Simulation summary

Compound & Space group & Case & Method & Result \\
\hline
Mg$_2$SbAs$_3$ & Cmc2$_1$, #36 & - & mTASK & mean electron mass 0.48 m_e \\
C$_2$H$_4$S$_2$ & Pna2$_1$, #33 & sheared by +0.75% between the [010] and [100] axes & HSE06+D3 & mean distance to the nearest neighbour 1.274 Å; shortest distance from C to its first shell of neighbours 1.088 Å; longest distance from C to its first shell of neighbours 1.715 Å \\
PtGe3SSe3 & Cm & - & PET-OMat-S (machine-learned potential) & energy of formation -0.2 eV/atom \\
PN$_2$F$_5$ & P1, #1 & - & PBEsol+D3 & calculated smallest direct gap 7.440 eV \\